| Crystal | System | Theory | Remark | Correlation energy U [eV] |
|---|---|---|---|---|
| self-trapped holes (a peroxide at charge +2) in amorphous InGaZnO4 of low density (5.53 g/cm³) | on atoms within a few Å of an O site at the top of the valence band, originally bonded to Zn at 1.89 Å, Zn at 1.91 Å, In at 2.13 Å | DD-PBE0 | a learned potential made the glass; not checked against measurements, and a related check on crystals missed; a single hole may be bound too weakly; one site in one model | -0.03 |